First-principles data

Crystal  Space group  System  Method  Energy difference ΔE with respect to the unstrained lattice [meV per atom]  σ<sub>uniaxial</sub> (tensile > 0) [GPa]
Al<sub>2</sub>PBi  No. 122  +3% [001] uniaxial strain  PET-OMat-S (machine-learned potential)  4.362  1.805